Computed values

According to WC, the Vac_Se^{0} defect in Zn6S3Se2Te [C222, #21] (24 atoms per supercell, pure elements as reference) (remark: doubtful: it includes the strain energy of another functional's geometry) has a formation enthalpy of 3.6 eV. At the r²SCAN+SOC level, the La_Cu^{0} defect in La4CuZn [P4/mmm, #123] (24 atoms per supercell, pure elements as reference) (remark: doubtful: it includes the strain energy of another functional's geometry) shows a formation enthalpy of 0.6 eV. According to MACE-MPA-0 (machine-learned potential), a neutral As-on-Cd antisite (4-fold site) in KCd4As3 [R-3m] (32-atom cell, from the pure elements) has a formation enthalpy of 1.1 eV. At the r²SCAN+D3(BJ) level, the O_i^{0} defect in CaCuAs [P-6m2, #187] (24 atoms per supercell, pure elements as reference) shows a formation enthalpy of -3.0 eV. According to DFT-r2SCAN, the Vac_S^{0} defect in BaMgS2O8 [R-3, #148] (48 atoms per supercell, pure elements as reference) has a formation enthalpy of 13.9 eV. According to DFT-r2SCAN, the Vac_N^{0} defect (site 7 of 8) in ordered In0.125Ga0.25Al0.625N [P3m1, #156] (64 atoms per supercell, pure elements as reference) has a formation enthalpy of 5.1 eV. According to DFT-r2SCAN, the Vac_Sb^{0} defect (next to 1 Al and 3 Ga) in In2Ga4AlSb7 [Imm2, #44] (28 atoms per supercell, pure elements as reference) has a formation enthalpy of 3.2 eV. According to DFT-HSE06, the Pt_Al^{0} defect (next to 5 Al, 4 Ni and 4 Pt) in Co2PtNi2Al5 [P4mm, #99] (40 atoms per supercell, pure elements as reference) (remark: doubtful: it includes the strain energy of another functional's geometry) has a formation enthalpy of 0.7 eV. At the TM level, a neutral Pb-on-Se antisite (site 3 of 3) in Pb5SSe3Te [Cm] (30-atom cell, from the pure elements) (remark: doubtful: it includes the strain energy of another functional's geometry) shows a formation enthalpy of 3.1 eV. According to r²SCAN+D4, a neutral Hg-on-Te antisite (site 4 of 6) in Hg7SeTe6 [Cm] (42-atom cell, from the pure elements) (remark: doubtful: it includes the strain energy of another functional's geometry) has a formation enthalpy of 1.7 eV. According to DFT-HSE06, a neutral Si vacancy (next to 1 Ge and 3 Si) in GeSi3 [Pmmn] (32-atom cell, Si-rich) (remark: doubtful: it includes the strain energy of another functional's geometry) has a formation enthalpy of 4.3 eV. At the SevenNet-0 (machine-learned potential) level, a neutral Pr vacancy in PrCu2Ge2 [I4/mmm] (25-atom cell, from the pure elements) shows a formation enthalpy of 3.6 eV. According to AM05, the Vac_Ge^{0} defect (site 2 of 3) in ordered Si0.5Ge0.5 [C2, #5] (Ge-rich limit, 30-atom supercell) (remark: doubtful: it includes the strain energy of another functional's geometry) has a formation enthalpy of 3.0 eV. According to HSE06+D3(BJ), the S_Se^{0} defect (site 1 of 3) in ordered InSe0.75S0.25 [Imm2, #44] (32 atoms per supercell, pure elements as reference) (remark: doubtful: it includes the strain energy of another functional's geometry) has a formation enthalpy of -0.1 eV. At the WC level, a neutral Ga vacancy (next to 6 Fe, 7 Ga and 1 Zr) in ZrFe5Ga7 [C2] (26-atom cell, from the pure elements) (remark: doubtful: it includes the strain energy of another functional's geometry) shows a formation enthalpy of 2.0 eV. According to MACE-MPA-0 (machine-learned potential), the Vac_Co^{0} defect (site 4 of 4) in Mn4Co8GaSi3 [R-3m, #166] (48 atoms per supercell, pure elements as reference) has a formation enthalpy of 1.0 eV. At the DFT-HSE06 level, a neutral Rh-on-Pd antisite (next to 10 Pd and 2 Rh) in RhPd8 [I4/mmm] (27-atom cell, Rh-rich) (remark: doubtful: it includes the strain energy of another functional's geometry) shows a formation enthalpy of 0.3 eV. At the DFT-r2SCAN level, the Vac_Co^{0} defect in thallium cobalt trichloride [P63/mmc, #194] (30 atoms per supercell, pure elements as reference) (remark: doubtful: the run may have ended in a false, metastable or unconverged electronic or spin state) shows a formation enthalpy of 2.4 eV. According to WC, a neutral Bi-on-Sr antisite in Sr2Bi2O5 [P21/c] (36-atom cell, from the pure elements) (remark: doubtful: it includes the strain energy of another functional's geometry) has a formation enthalpy of 5.3 eV. At the PET-OMat-S (machine-learned potential) level, the Va_Se^{0} defect (site 1 of 7) in ordered VPtS0.5Se3.5 [Pm, #6] (24 atoms per supercell, pure elements as reference) (remark: doubtful: it includes the strain energy of another functional's geometry) shows a formation enthalpy of 1.0 eV. According to DFT-r2SCAN, a neutral Ga vacancy in Cu2MnGaSe4 [I-42m] (32-atom cell, from the pure elements) has a formation enthalpy of 3.2 eV. According to optPBE-vdW, the Vac_Ge^{0} defect in Ba2NiGe [R3m, #160] (28 atoms per supercell, pure elements as reference) (remark: doubtful: it includes the strain energy of another functional's geometry) has a formation enthalpy of 2.0 eV. At the DFT-r2SCAN level, the Ti_Nb^{0} defect (site 2 of 2) in Nb2TiMoC4 [I-4m2, #119] (32 atoms per supercell, pure elements as reference) shows a formation enthalpy of -1.0 eV. According to SevenNet-0 (machine-learned potential), the O_i^{0} defect in Ru3Te8 [R-3, #148] (Ru-rich limit, 33-atom supercell) has a formation enthalpy of -0.3 eV. According to OFR2, the Vac_Pt^{0} defect (site 1 of 4) in Ca2ScPt7P3 [I-4m2, #119] (26 atoms per supercell, pure elements as reference) (remark: doubtful: it includes the strain energy of another functional's geometry) has a formation enthalpy of 2.3 eV. At the DFT-r2SCAN level, the O_i^{0} defect in In2Ga5As6Sb [R3m, #160] (42 atoms per supercell, pure elements as reference) shows a formation enthalpy of -1.0 eV. At the DFT-HSE06 level, the Vac_W^{0} defect (site 2 of 2) in TiNbW2N4 [Amm2, #38] (24 atoms per supercell, pure elements as reference) (remark: doubtful: it includes the strain energy of another functional's geometry) shows a formation enthalpy of 0.6 eV. According to MACE-MPA-0 (machine-learned potential), a neutral P vacancy (site 5 of 7) in Ga7AlP7As [Cm] (32-atom cell, from the pure elements) has a formation enthalpy of 2.7 eV. At the DFT-r2SCAN level, the Vac_Te^{0} defect in Zr3SSe4Te [P3m1, #156] (36 atoms per supercell, pure elements as reference) (remark: doubtful: it includes the strain energy of another functional's geometry) shows a formation enthalpy of 2.8 eV. At the PET-OMat-S (machine-learned potential) level, the Vac_Zr^{0} defect (next to 12 Co and 4 Zr) in Zr3Co8Zn [Cm, #8] (36 atoms per supercell, pure elements as reference) shows a formation enthalpy of 2.4 eV. At the DFT (LDA) level, a neutral Ru-on-Ta antisite in Ta2CrRu [Fm-3m] (32-atom cell, from the pure elements) shows a formation enthalpy of 1.7 eV. At the rVV10 level, the Vac_Pd^{0} defect (site 2 of 2) in ordered PdSe0.5S1.5 [Pc, #7] (24 atoms per supercell, pure elements as reference) shows a formation enthalpy of 1.5 eV.